antiparallel bilayer of CdI2-type ZnBr2 on ZrS2 with AbC AcB stacking, bottom-up stacking notation, uppercase anions, strained into a commensurate 1×1 cell by HSE06 on r2SCAN+rVV10 geometries (remark: not checked against measurements) → computed Eg 2.09 eV
non-crystalline SnO2, reaction Sn-O + NH3 → Sn-NH2 + H-O of one molecule with one Sn-O bond, at the saddle point for one 2.05 Å bond chosen for a low-lying saddle, Sn under attack bound to 5 O, departing O bound to 3 Sn at 106° and 126° from the bond by r2SCAN+rVV10 (remark: a learned potential made the glass; other bonds change too; the attacked bond doesn't fully break) → imaginary frequency ωi of the unstable mode in an otherwise rigid glass 247 1/cm, distance between the attacked Sn and the leaving O 2.26 Å, Sn(attacked)–N(molecule) distance 2.50 Å, N–H distance (N from the molecule, H the transferred atom) 1.43 Å, distance between the leaving-group oxygen and the transferring hydrogen 1.08 Å
hydroxylated monoclinic HfO2(001), with 7.6 bridging OH per nm², after adding 7.6 HF per nm², one impact of a neutral 25 eV Ar atom, incident at 90° to the surface plane, undeflected path 1.80 Å from H and 0.96 Å from F, respectively 0.1 Å above and 0.9 Å below the highest host atom, depth positive below that atom, target temperature 0 K by r2SCAN molecular dynamics (remark: one trajectory, not a mean) → depth z of the projectile 1.2 fs into the simulation -2.49 Å, depth z of the projectile 7.1 fs into the simulation -1.84 Å, depth z of the projectile 13 fs into the simulation -1.19 Å, depth z of the projectile 19 fs into the simulation -0.57 Å, depth z of the projectile 22.8 fs into the simulation -0.24 Å, depth z of the projectile 27.1 fs into the simulation 0.06 Å
Al3Ta(s) formation via TaI5(g) + 3 Al(CH3)3(g) → Al3Ta(s) + 2 C2H6(g) + 5 CH3I(g) by RPBE//rev-vdW-DF2 (remark: this method missed its lab check, putting depositions too far uphill) → ΔE_rxn (electronic) 0.92 eV, reaction free energy ΔG(T = 200 °C, pi = 1 bar for each gas) 0.15 eV, reaction free energy ΔG(T = 300 °C, pi = 1 bar for each gas) -0.03 eV, reaction free energy ΔG(T = 400 °C, pi = 1 bar for each gas) -0.21 eV
ZrSiO4 [I41/amd], La on Zr's site next to La on Zr's site, charge +2, spin 2, about C2 symmetry, nucleus: Zr with 8 O at 2.05 to 2.30 Å, 2.11 Å from the atom with the most spin, mean of 2 alike by HSE06 (remark: the defect's images may have set the spin's place; the isotropic part is numerically unsure by about 3 MHz; the isotropic part lacks core polarization) → isotropic component of the ⁹¹Zr hyperfine tensor 3.39 MHz
N-terminated rock-salt TaN(111) / bcc Mo(110) junction, lower crystal first, 5:6 ratio of surface cells, max. strain 0.7%, 19° between close-packed directions of adjacent crystals by r2SCAN + Landauer transport (remark: this method missed its lab check on sharp joins of pure metals; an idealized interface; a form of nearly equal energy has another resistance; a layer is distorted or partly rebuilt) → AR 2.37 fΩ m², G/A (Landauer) 0.3232 ×10¹⁵ S/m²
V_O with added N near the a-Al2O3/a-InGa3Zn2O8 interface, 5.2 Å from interface 1 on the amorphous Al2O3 side by HISS (remark: one site in one model; the defect moves or rebonds away from this site; includes a wider rearrangement of the stack; the same calculation in HSE06 missed its lab check) → thermodynamic charge-state transition energy (+5/+3) measured from the valence band top of amorphous InGa3Zn2O8 2.01 eV
H-terminated Si(111) (one H per top-layer Si atom), Cl atom (in ClOS; bonded to S) of reacted SOCl2 (split into ClOS (on Si) and Cl (on Si)), θ = 0.87 nm⁻² by HSE06 ΔSCF on r2SCAN+rVV10 geometries (remark: its lab check passed, but had no case like this; other products may be lower; less sure, as electrons probably drifted into a level that the hole pulls down) → Cl 2p3/2 core-level binding energy (CLBE, from the surface's pre-adsorption vacuum level, aligned to one measured peak) 204.65 eV
gaseous WSCl4, name: tetrachlorosulfidotungsten by G0W0@ωB97X-D3(BJ)//ωB97X-D3(BJ) (remark: not checked against measurements) → ionisation energy of occupied level 7, counted from the highest, degenerate levels grouped 13.9 eV, ionisation energy of occupied level 8, counted from the highest, degenerate levels grouped 14.2 eV, ionisation energy of occupied level 9, counted from the highest, degenerate levels grouped 14.6 eV, ionisation energy of occupied level 10, counted from the highest, degenerate levels grouped 14.9 eV, ionisation energy of occupied level 11, counted from the highest, degenerate levels grouped 22.1 eV, ionisation energy of occupied level 12, counted from the highest, degenerate levels grouped 25.0 eV
(101) surface of α-cristobalite SiO2 with a single-silanol density of 4.9 nm⁻², surface O atom (bonded to Si, and to Mn of the adsorbate; accepting an H bond from O; 0.4 Å below the adsorbate-free surface's top heavy atom) beside the adsorbed product of the step O-H* + MnCp2 → O-Mn(C5H5)* + CpH, θ = 0.61 nm⁻² by r2SCAN ΔSCF on r2SCAN+rVV10 geometries (remark: its lab check passed, but had no case like this; the product may have lower forms) → O 1s core-level binding energy (CLBE, from the surface's pre-adsorption vacuum level, aligned to one measured peak) 536.21 eV, EB(O 1s) − EB(substrate O 1s) -1.77 eV, O 1s initial-state shift vs. the substrate line -1.14 eV, final-state (screening) contribution to the O 1s binding energy shift from the substrate line -0.63 eV
aluminum interstitial in amorphous Ge2As3Se5, charge +3, Fermi level at the gap centre, ⟨lowest-energy site⟩ averaged over the simulation cells by HSE06 on r2SCAN geometries (remark: not checked against measurements; a learned potential made the glass; the guest binds to a flaw of the glass in some cells) → solution energy referenced to the isolated Al atom -2.96 eV
alpha-quartz GeO2 [P3121], Ni_i by DD-RSH-CAM (remark: a lower state may be missing; less sure for a partly filled d or f shell; the host's gap may be too wide; this method missed its lab check) → (+/2+) double donor level above the valence band 5.98 eV, (+/2+) double donor level below the conduction band 2.40 eV, (0/+) donor level above the valence band 6.97 eV, (0/+) donor level below the conduction band 1.40 eV
splitting of surface-bound SiH2I2 into adsorbed SiHI2 and one hydrogen adatom on the silicon-terminated (10-12) face of TaSi2 precovered with 6.5 iodine atoms per square nanometer, simulation cell of 1.53 nm² in the surface plane by harmonic transition-state theory on optB88-vdW//rev-vdW-DF2 (remark: the same calculation in rev-vdW-DF2 missed its lab check on clean surfaces' barriers; the barrier may be far too high, as the path may not begin at the reactant's lowest pose; the surface itself rearranges; the search may have missed a lower arrangement of the layer; a lower path, on which other bonds change too, may exist; any barrier to entering the layer is left out) → log10 γ (reaction probability per gas-phase collision with the surface, no blocking by the layer, 300 °C) -19.4
amorphous In-Ga oxide (In:Ga = 2:1), In atom (bonded to 6 O; 2.68 Å from the defect) at interstitial H (charge -1; as a hydroxyl; nearest metals In at 2.5 Å, In at 2.7 Å, In at 2.7 Å, In at 2.7 Å and In at 2.8 Å) by r2SCAN (remark: not checked against measurements; a learned potential made the glass; metals trap two of the electrons, and in HSE06 such forms are almost never as stable as charge +1; includes a lasting rearrangement of the glass; without the cell's charged background, about 0.2 eV higher per unit of positive charge; with the core hole its sign may differ) → initial-state In 1s core-level shift (CLS) from the mean In binding energy in the defect-free film 0.32 eV, change in the atom's initial-state In 1s binding energy on introducing the defect 0.25 eV
4H-SiC [P63mc], Mg on Si's site next to P on C's site, 4H polytype, charge +1, spin 1, on the quasi-cubic site of C and the quasi-cubic site of Si, about Cs symmetry, nucleus: C with 3 Si at 1.85 to 1.89 Å and 1 Mg at 2.11 Å, with the most spin, mean of 2 alike by HSE06 → smallest-magnitude principal value of the ¹³C hyperfine tensor 0.53 MHz, ¹³C hyperfine principal value A2 (intermediate in magnitude) -1.08 MHz, ¹³C hyperfine principal value Azz (largest in magnitude) 79.0 MHz, core polarisation term of the ¹³C isotropic HFCC -31.2 MHz
(CH3)3CNH2* dissociating to CH3C(CH2)(CH3)NH2* + H* on Ru(0001) at 3.1 Me-amd/nm², 1.59 nm² cell, Me-amd: N,N'-dimethylacetamidinate by r2SCAN+rVV10//rev-vdW-DF2 (remark: the same calculation in rev-vdW-DF2 missed its lab check on clean surfaces' barriers) → forward barrier Ea,fwd, referenced to the adsorbed reactant 0.90 eV, ETS relative to the gas-phase reactant 0.47 eV
V_O–H pair near the orthorhombic HfO2(100)/amorphous SiO2 heterointerface, 0.3 Å deep in the o-phase HfO2, relative to interface 1 by TASK (remark: one site in one model; a metastable level in HSE06; the passivant doesn't stay bonded at the defect; its depth differs with its charge; the same calculation in HSE06 missed its lab check) → E(+3/+2) − Ev, orthorhombic HfO2 4.76 eV, E(+2/+1) − Ev, orthorhombic HfO2 0.92 eV, E(+1/0) − Ev, orthorhombic HfO2 4.95 eV
TiN(001)/m-ZrO2(010)/TiN(001) (+5.5 O/nm²), interstitial O (4.3 Å into the monoclinic ZrO2(010) from the electrode's outer plane; nearest its centre are O at 0.0 Å, Zr at 2.1 Å and Zr at 2.1 Å) in a stack by PBEsol on r2SCAN geometries (remark: atoms' shifts narrowly missed their lab check; one small model of the interface; includes a wider rearrangement of the stack) → defect-induced chemical shift of the zirconium 3d binding energy (initial state, one atom, lower-valued of 2 environments at 2.1 Å from the defect centre) -0.50 eV, average initial-state Zr 3d BE shift due to the defect for the 2 atoms in the higher-valued of 2 groups 2.1 Å from its center -0.06 eV, change in initial-state O 1s binding energy caused by the defect at one atom 2.5 Å from its centre -0.08 eV, change in initial-state O 1s binding energy caused by the defect at one atom 2.6 Å from its centre -0.06 eV, defect-induced ΔEB(O 1s) (initial state, one atom 2.8 Å from the defect center, 3rd highest of 3 distinct values there) -0.41 eV, defect-caused initial-state shift of the O 1s binding energy averaged over the 2 atoms 2.8 Å from the defect's center that form the 2nd highest-valued of 3 sorts there -0.08 eV
the reaction AlH2(N(CH3)2)* → AlH(N(CH3)2)* + H* on Ni2Al3(10-11) by non-spin-polarized r2SCAN+rVV10//rev-vdW-DF2 in VASP (remark: the same calculation in rev-vdW-DF2 missed its lab check; these minima needn't be the lowest) → intrinsic forward barrier from the minimum immediately before the transition state 0.276 eV, ETS − E(local minimum just after the TS) 0.157 eV
aqueous complex formation ([Pb(H2O)6]^2+ + HPO4^2- = [Pb(HPO4)(H2O)5] + H2O), ligand, in any protonation state: phosphate by r2SCAN-D4/SMD//B3LYP-D4 with 12 explicit outer waters (remark: the same calculation in ωB97M-V/SMD missed its lab check; the method's mean absolute error on like measurements is 2.9 log units) → log10 of the stability constant at 25 °C 6.7
the second transition state in the aqueous cleavage of the Si-O bond of SiF3-OAl(OH)2(H2O) (a cluster model of a silicate of Al) by water, 3 further explicit waters, in pure water, associative path; at this point: H transfer by B3LYP-D4/C-PCM → silicon–oxygen separation along the bond to the leaving group 1.681 Å, magnitude of the imaginary wavenumber 603 1/cm
bare C54-TiSi2(001), C atom (bonded to 3 H and N) of intact adsorbed MeNH2, coverage 0.64 per nm² by r2SCAN on r2SCAN+rVV10 geometries (remark: the thin slab distorts; the surface is metastable, as it has a lower form) → Bader atomic charge q(C) in the electronic ground state 0.30 e, Bader charge on C in the core-hole state, including the charge of the hole -0.82 e, change in adsorbate Bader electron population from the ground state to the core-hole state (overestimates electron transfer) 0.40
(111) BaF2 surface, reaction Ba(OCH3)2* → Ba vacancy + Ba(OCH3)2(g) at a top Ba atom (originally bonded to 7 F), lateral cell area of 1.48 nm² by rev-vdW-DF2//r2SCAN+rVV10 (remark: not checked against measurements) → energy required for desorption of the etch product 5.25 eV
non-crystalline In2O3, one He atom, deepest energy well in a single cell, centered 2.16 Å from the closest atom of the undisturbed matrix, with a closest contact of 2.27 Å between He and O by rev-vdW-DF2 on r2SCAN+rVV10 geometries (remark: not checked against measurements; a learned potential made the glass) → solution energy (relative to the free gas, negative if bound) 0.51 eV